compound; case; method; remark; oxygen-17 quadrupolar coupling C_Q [MHz]
am-InGaZnO4; "O atom (bonded to 3 In and 1 Zn; 3.91 Å from the defect) at interstitial H (charge -1; as H on metal; nearest metals Ga at 1.6 Å, Zn at 1.8 Å, Zn at 2.9 Å, Zn at 3.2 Å and Zn at 3.3 Å)"; LAK on r2SCAN geometries; "such values missed their lab check; a learned potential made the glass; the structure isn't a minimum in HSE06; usually not the lowest form at this charge"; 3.03